{"formula": "chromium cobalt antimonide CrCo3Sb4", "sg": "No. 164", "case": "uud spin arrangement", "xc": "DFT (LDA)", "D(E) averaged from about 0.4 eV below to about 0.4 eV above EF [states/eV per atom]": 0.769, "degree of spin polarisation around EF [%]": 0.51, "largest atomic spin magnetic moment [Bohr magnetons]": 2.477, "magnetic energy difference ΔE vs. the FM-start calculation [meV per Cr atom]": 101.4}
{"formula": "Ag4Zn2TiGeSe8", "sg": "No. 5", "xc": "DFT-PBEsol", "E_form [eV atom⁻¹]": -0.4}
{"formula": "Ba3SrNi4O8", "sg": "Imm2", "case": "+1% uniaxial strain along [001], other dimensions held", "xc": "rigid-ion Morse (force field)", "remark": "doubtful: it relaxed to a cell whose proportions differ from the given one's by over 8%", "E_strain [meV per atom]": 0.499, "stress along the uniaxial loading direction (positive for tension) [GPa]": 0.945}
{"formula": "Co2Pt7", "sg": "P-31m", "xc": "DFT-PBEsol", "lattice parameter a [Å]": 4.715, "unit cell dimension c [Å]": 6.642, "mass density [g/cc]": 19.26, "mean nearest-neighbour (NN) spacing [Å]": 2.653}
{"formula": "orthorhombic copper germanium selenide", "xc": "DFT-r2SCAN", "D(E) averaged from about 0.2 eV below to about 0.2 eV above EF [states/eV per atom]": 0.129}
{"formula": "Nd-Ni-Cu compound NdNi4Cu", "sg": "No. 65", "case": "+0.75% isotropic strain within the (001) plane", "xc": "PET-OMat-S (machine-learned potential)", "E_strain [meV per atom]": 1.173, "mean in-plane stress σ∥ (positive = tensile) [GPa]": 1.737}
{"formula": "hafnium platinum sulfide HfPtS4", "sg": "No. 1", "case": "under an applied pressure of 1.5 GPa", "xc": "r²SCAN+D3(BJ)", "lattice parameter a [Å]": 6.688, "lattice constant b [Å]": 6.881, "unit cell dimension c [Å]": 10.92, "mass density [g/cc]": 6.990, "mean nearest-neighbour (NN) spacing [Å]": 2.419, "shortest bond length from Hf to its first coordination sphere [Å]": 2.454}
{"formula": "SrNi2SiGe", "sg": "I4mm", "xc": "DFT-PBEsol", "second-order elastic constant C33 [GPa]": 103.9, "second-order elastic constant C44 [GPa]": 54.11, "ν_VRH": 0.263, "polycrystalline longitudinal sound velocity [km s⁻¹]": 4.904, "vt (polycrystal) [km s⁻¹]": 2.779, "ΘD (elastic) [K]": 359.8}
{"formula": "NbPt3S4Se4", "sg": "No. 156", "case": "under an applied pressure of 1 GPa", "xc": "r²SCAN+D3(BJ)", "atomic volume [Å³/atom]": 20}
{"formula": "MoAsP", "sg": "P2/c", "xc": "DFT-r2SCAN", "atomic volume [Å³/atom]": 16}
{"formula": "C2N4O4S3", "sg": "No. 15", "xc": "GW (G0W0 from r²SCAN)", "calculated direct gap Eg,dir [eV]": 3.987}
{"formula": "zinc rhodium fluoride ZnRhF6", "sg": "No. 147", "xc": "SevenNet-0 (machine-learned potential)", "E_form [eV atom⁻¹]": -1.7}
{"formula": "C2H6Cl2SO", "sg": "No. 4", "xc": "rVV10", "remark": "without LO-TO splitting", "maximum zone-center phonon frequency (no LO-TO splitting) [1/cm]": 3091}
{"formula": "La-Au-Pb compound La3Au2Pb4", "sg": "No. 12", "xc": "DFT-PBEsol", "E_form [eV atom⁻¹]": -0.6}
{"formula": "PuNi5", "sg": "P6/mmm", "case": "+1% biaxial strain in the (0001) plane", "xc": "PBEsol+SOC", "remark": "doubtful", "magnetic moment [μB/atom]": 0.2}
{"formula": "Co-Ru-Cu compound Co3Ru2Cu2", "sg": "No. 12", "xc": "DFT-HSE06", "D(E) averaged from about 0.2 eV below to about 0.2 eV above EF [states/eV per atom]": 0.407, "degree of spin polarisation around EF [%]": 4.46, "largest atomic spin magnetic moment [Bohr magnetons]": 2.138}
{"formula": "Ti4Mn2Ir4NiPtAl4", "sg": "I-42m", "case": "on the lattice of Hf4Mn2Ir4NiPtAl4", "xc": "DFT-r2SCAN", "mean nearest-neighbour (NN) spacing [Å]": 2.657, "mean distance between the titanium site and the 14 closest atoms [Å]": 2.871}
{"formula": "cobalt iron bismuth oxide CoFeBi2O8", "sg": "No. 65", "case": "under an applied pressure of 1.5 GPa", "xc": "DFT-r2SCAN", "reflectivity at 589 nm [%]": 30.50, "real part of the complex refractive index at 589 nm": 2.677, "k (589 nm)": 1.374, "real part of the complex refractive index at 193 nm": 1.529, "k (193 nm)": 0.974}
{"formula": "Hf-Pd-Pb compound Hf3Pd2Pb3", "sg": "No. 189", "xc": "DFT-HSE06", "atomic volume [Å³/atom]": 21}
{"formula": "SnGePb4", "sg": "No. 8", "xc": "AM05", "D(E) averaged from about 0.2 eV below to about 0.2 eV above EF [states/eV per atom]": 0.227}
{"formula": "Ba-Mg-Ag compound BaMg2Ag4", "sg": "No. 139", "xc": "DFT-PBEsol", "D(E) averaged from about 0.2 eV below to about 0.2 eV above EF [states/eV per atom]": 0.328}
{"formula": "rubidium iron hydride Rb3FeH6", "sg": "No. 225", "xc": "N12", "Voigt–Reuss–Hill shear modulus [GPa]": 9.40, "Young's modulus (Voigt–Reuss–Hill average) [GPa]": 24.79, "second-order elastic constant C11 [GPa]": 32.35, "second-order elastic constant C12 [GPa]": 17.93, "second-order elastic constant C44 [GPa]": 11.23, "largest atomic spin magnetic moment [Bohr magnetons]": 1.068}
{"formula": "potassium lithium strontium phosphide K2Li2SrP2", "sg": "No. 166", "case": "-3% isotropic strain within the (0001) plane", "xc": "DFT-r2SCAN", "calculated band gap [eV]": 0.0}
{"formula": "fluorite-type PtSn2", "case": "-0.75% isotropic strain within the (111) plane", "xc": "DFT-r2SCAN", "lattice parameter a [Å]": 6.474, "mass density [g/cc]": 10.59, "mean nearest-neighbour (NN) spacing [Å]": 2.797, "shortest bond length from Pt to its first coordination sphere [Å]": 2.797, "maximum distance from Pt to its first-shell neighbors [Å]": 2.823, "strain perpendicular to the (111) plane [%]": 1.032, "experiment": "unstrained PtSn2 (fluorite or antifluorite type, Fm-3m): a = 6.426 Å"}
{"formula": "CsRb3Cd4O2Se4", "sg": "No. 1", "xc": "DFT-r2SCAN", "lattice parameter a [Å]": 7.002, "lattice constant b [Å]": 7.583, "unit cell dimension c [Å]": 8.653, "mass density [g/cc]": 5.016, "mean nearest-neighbour (NN) spacing [Å]": 2.540}
{"formula": "lithium nickel iodide LiNiI4", "sg": "No. 10", "xc": "rev-vdW-DF2", "calculated band gap [eV]": 0.0}
{"formula": "ruthenium iridium oxide RuIr3O8", "sg": "No. 71", "case": "-1% isotropic strain within the (100) plane", "xc": "DFT-r2SCAN", "lattice parameter a [Å]": 6.365, "lattice constant b [Å]": 6.299, "unit cell dimension c [Å]": 6.303, "mass density [g/cc]": 10.59, "mean nearest-neighbour (NN) spacing [Å]": 1.948, "shortest bond length from Ir to its first coordination sphere [Å]": 1.949}
{"formula": "tin platinum sulfide Sn3PtS8", "sg": "No. 164", "xc": "vdW-DF2", "direction-averaged hole mass mh (harmonic mean) [m0]": 2.385}
{"formula": "Sn3GeSe4", "sg": "R3m", "xc": "DFT (LDA)", "remark": "doubtful: it includes the strain energy of another functional's geometry", "E_form [eV atom⁻¹]": -0.4}
{"formula": "strontium iron niobate", "sg": "No. 12", "case": "uniaxially strained by +1.2% along [010]", "xc": "MS-PBEl", "remark": "not the ground state", "largest atomic spin magnetic moment [Bohr magnetons]": 0.990}
{"formula": "In4Ga2Se5S", "sg": "No. 156", "case": "uniaxially strained by -1.2% along [1-100]", "xc": "HSE06+D3", "lattice parameter a [Å]": 3.869, "mass density [g/cc]": 5.166, "mean nearest-neighbour (NN) spacing [Å]": 2.550, "shortest bond length from S to its first coordination sphere [Å]": 2.512, "maximum distance from S to its first-shell neighbors [Å]": 2.518}
{"formula": "Ag2SbAsSe4", "sg": "No. 74", "xc": "DFT-PBEsol", "atomic volume [Å³/atom]": 22}